DFT results

Formula & Case & Method & Remark & C_Q(¹¹⁵In) [MHz] & Asymmetry parameter of the nuclear quadrupole interaction \\
\hline
amorphous In-Zn oxide (In:Zn = 5:1) & In atom (neighbours O at 2.07, 2.10, 2.12, 2.14 and 2.19 Å; nearest metal In at 3.14 Å; 2.56 Å from the defect) at interstitial H (charge +1; as a hydroxyl; nearest metals Zn at 2.5 Å, In at 2.6 Å, In at 2.6 Å, In at 3.0 Å and Zn at 3.2 Å) & r2SCAN & such values missed their lab check, which had only other elements; a learned potential made the glass & -219 & 0.32 \\
amorphous form of InGaZnO$_4$ & In atom (bonded to 5 O; 3.66 Å from the defect) at interstitial H (charge -1; as H on metal; nearest metals Zn at 1.6 Å, In at 1.9 Å, Zn at 2.5 Å, Ga at 3.5 Å and Ga at 3.5 Å) & r2SCAN & such values missed their lab check, which had only other elements; a learned potential made the glass; usually not the lowest form at this charge; the sign means little, as η is near 1 & 183 & 0.90 \\